Calculated properties

Task: estimate the r2SCAN+rVV10 result for the pseudomorphic Au_2ML/Ru(0001) surface (remark: the added element's arrangement is assumed).
Answer: d-band center ε_d (top-layer Au, vs. E_F) -3.93 eV

Q: What does r2SCAN+rVV10 give for Au/Mo(110) surface alloy with 0.25 ML Au in the top layer (remark: the added element's arrangement is assumed)?
A: The d-band center ε_d (top-layer Au, vs. E_F) is -4.20 eV and the d-band center ε_d (top-layer Mo, vs. E_F) is -0.22 eV.